manganese metagermanate (MnGeO3) (space group P63/mmc, #194) / r²SCAN / density: 5.31 g/cm³ / energy above competing phases: 158 meV/atom / cohesive energy: 4.86 eV/atom [experiment: MnGeO3 (orthopyroxene, Pbca): density 4.777 g/cm³ (calculated from lattice constants, X-ray diffraction)]